Calculated properties

Ga3In2Sb5 [R3m, no. 160] by SevenNet-l3i5 (machine-learned potential) -> cell volume per atom 33 Å³/atom
InCd2PO2 [I4/mmm, no. 139] by PBE -> cell volume per atom 18 Å³/atom